compound  space group  system  functional  remark  result
ZnPb3O4  Amm2  -  vdW-DF3-opt2  -  hole mass (harmonic mean over directions) 1.830 m_e
C10H14N4O3  P-1, no. 2  -  DFT-LDA  doubtful  hole mass (harmonic mean over directions) 7.506 m_e
Sr3Ca3HfO8  C2/m, no. 12  -  DFT (PBEsol)  doubtful  hole mass (harmonic mean over directions) 1.139 m_e
NiPt3O8  P-3m1, no. 164  +2.25% biaxial strain in the (0001) plane, other dimensions held  DFT (r2SCAN)  -  hole mass (harmonic mean over directions) 2.705 m_e
TlPbI2Br  Pmmm  at 1.5 GPa  DFT (PBEsol)  -  hole mass (harmonic mean over directions) 0.252 m_e
CdCl3  C2, no. 5  -  DFT (PBEsol)  doubtful  hole mass (harmonic mean over directions) 3.771 m_e
ilmenite-type ZnSnO3  -  -3% uniaxial strain along [0001]  DFT (PBEsol)  -  hole mass (harmonic mean over directions) 2.773 m_e; energy relative to the unstrained cell 5.669 meV/atom; uniaxial stress, positive in tension -5.060 GPa
Rb2CsNbO4  I-42m, no. 121  -  DFT (PBEsol)  doubtful  hole mass (harmonic mean over directions) 2.910 m_e
C6H10INO2  P-1, no. 2  at 4 GPa  r²SCAN+rVV10  -  hole mass (harmonic mean over directions) 2.358 m_e
Na4ZnAs2  R-3m, no. 166  -  vdW-DF-cx  -  hole mass (harmonic mean over directions) 0.714 m_e
Pb2AlNbO6  Fm-3m, no. 225  -  DFT (r2SCAN)  -  hole mass (harmonic mean over directions) 0.454 m_e
Hf2Ti2SnS10  C2/m, no. 12  -  r²SCAN+D3(BJ)  -  hole mass (harmonic mean over directions) 0.737 m_e
TiSi3O8  P2/m  -  optB88-vdW  -  hole mass (harmonic mean over directions) 1.631 m_e
NaAg2InCl6  R3  -  DFT-LDA  doubtful  hole mass (harmonic mean over directions) 2.163 m_e
Mg2TaN3  C2/c  -0.75% uniaxial strain along [010]  DFT (PBEsol)  -  hole mass (harmonic mean over directions) 0.589 m_e; energy relative to the unstrained cell 0.233 meV/atom; uniaxial stress, positive in tension -0.747 GPa
Ge3H12AlN  R3m, no. 160  -  DFT-LDA  -  hole mass (harmonic mean over directions) 1.655 m_e